{"formula": "tetragonal CoFeCaB2", "sg": "I-4m2", "xc": "r²SCAN", "heat of formation [eV atom⁻¹]": -0.2}
{"formula": "tetragonal Co2TaB2", "sg": "I4/mmm", "xc": "r²SCAN", "heat of formation [eV atom⁻¹]": -0.5}
{"formula": "MnGaMoO6", "sg": "P42nm", "xc": "r²SCAN+U", "heat of formation [eV atom⁻¹]": -2.0}
{"formula": "monoclinic ZnNi2Sc8", "sg": "C2/m", "xc": "r²SCAN", "heat of formation [eV atom⁻¹]": -0.2}